Calculated properties

A substitutional Ge impurity at the Al site (next to 1 As and 3 P) in Al2PAs (space group R3m, no. 160) (under +4.5% of biaxial strain in the (0001) plane ({111} on the underlying cubic axes), 1 in 14) was studied in PBEsol, where its substitution energy equals 1.6 eV.
Within optB86b-vdW, a substitutional Pb impurity at the Pt site in L12-ordered Fe3Pt (1 in 8) (remark: doubtful: it includes the strain energy of another functional's geometry) is found to have a substitution energy of 1.8 eV.
Within PBEsol, a substitutional Ni impurity at the Si site in lanthanum ruthenium silicide (LaRu2Si2) (space group I4/mmm, no. 139) (1 in 10) is found to have a substitution energy of 2.8 eV.
A substitutional Zn impurity at the In site in ScInSi2O7 (space group C2, no. 5) (1 in 4) was studied in PET-OMat-S+D3(BJ) (machine-learned potential), where its substitution energy equals 1.8 eV.